* gallium zinc oxide (amorphous, 5 Ga per 1 Zn), O atom (bonded to 3 Ga; 2.64 Å from the defect) at an O vacancy (charge +2; the missing O was bonded to 3 Ga; nearest metals Ga at 2.1 Å, Ga at 2.6 Å, Ga at 2.7 Å, Ga at 2.9 Å and Ga at 3.8 Å): LAK on r²SCAN geometries (remark: such values missed their lab check; a learned potential made the glass; includes a lasting rearrangement of the glass) quadrupole coupling C_Q of ¹⁷O 4.71 MHz
* non-crystalline In–Ga–Zn oxide with [In]:[Ga]:[Zn] = 1:3:2, O atom (bonded to 1 In, 1 Ga and 1 Zn; 2.22 Å from the defect) at interstitial H (charge -1; as a hydroxyl; nearest metals Ga at 2.4 Å, Ga at 2.7 Å, Ga at 2.7 Å, Zn at 2.7 Å and Zn at 2.7 Å): HSE06 on r²SCAN geometries (remark: such values missed their lab check; a learned potential made the glass; metals trap two of the electrons, and in HSE06 such forms are almost never as stable as charge +1; includes a lasting rearrangement of the glass; the sign means little, as η is near 1) quadrupole coupling C_Q of ¹⁷O -3.63 MHz
* indium gallium oxide (amorphous, 1 In per 5 Ga), O atom (bonded to 2 In and 1 Ga; to 1 In and 2 Ga without the defect; 2.96 Å from the defect) at an O vacancy holding one H (charge +1; as H on metal; the missing O was bonded to 3 Ga; nearest metals Ga at 1.5 Å, Ga at 1.9 Å, Ga at 3.4 Å, Ga at 3.6 Å and Ga at 3.6 Å): r²SCAN (remark: such values missed their lab check; a learned potential made the glass; includes a lasting rearrangement of the glass; the sign means little, as η is near 1) quadrupole coupling C_Q of ¹⁷O -3.69 MHz, field-gradient asymmetry η 0.98
* amorphous In-Zn oxide (In:Zn = 1:1), O atom (bonded to 1 In and 2 Zn at 1.97 to 2.11 Å), defect-free, quenched sample 7: r²SCAN with semicore states (remark: such values missed their lab check; a learned potential made the glass; the sign means little, as η is near 1) quadrupole coupling C_Q of ¹⁷O -3.51 MHz
* indium gallium oxide (amorphous, 1 In per 2 Ga), O atom (bonded to 2 In and 1 Ga at 1.89 to 2.13 Å), no defects, quench #7: LAK on r²SCAN geometries (remark: such values missed their lab check; a learned potential made the glass) quadrupole coupling C_Q of ¹⁷O 5.23 MHz
* non-crystalline In–Ga–Zn oxide with [In]:[Ga]:[Zn] = 4:1:1, O atom (bonded to 3 In and 1 Zn; 3.58 Å from the defect) at an O vacancy (charge +2; the missing O was bonded to 2 In and 1 Ga; nearest metals In at 2.5 Å, Ga at 2.6 Å, In at 2.6 Å, In at 3.2 Å and In at 3.5 Å): LAK on r²SCAN geometries (remark: such values missed their lab check; a learned potential made the glass; the sign means little, as η is near 1) quadrupole coupling C_Q of ¹⁷O -0.65 MHz
* amorphous Ga-Zn oxide (Ga:Zn = 1:2), O atom (bonded to 1 Ga and 3 Zn; 3.13 Å from the defect) at an O vacancy holding one H (charge -1; as H on metal; the missing O was bonded to 1 Ga and 2 Zn; nearest metals Zn at 1.3 Å, Zn at 2.0 Å, Ga at 2.7 Å, Ga at 3.2 Å and Ga at 3.4 Å): LAK on r²SCAN geometries (remark: such values missed their lab check; a learned potential made the glass; metals trap two of the electrons, and in HSE06 such forms are almost never as stable as charge +1) quadrupole coupling C_Q of ¹⁷O 2.79 MHz
* non-crystalline In–Ga–Zn oxide with [In]:[Ga]:[Zn] = 1:4:1, O atom (bonded to 2 Ga and 1 Zn; 3.93 Å from the defect) at interstitial H (charge +1; as a hydroxyl; nearest metals Ga at 2.2 Å, Zn at 2.4 Å, Ga at 2.7 Å, In at 2.8 Å and In at 2.9 Å): HSE06 on r²SCAN geometries (remark: such values missed their lab check; a learned potential made the glass) quadrupole coupling C_Q of ¹⁷O 5.24 MHz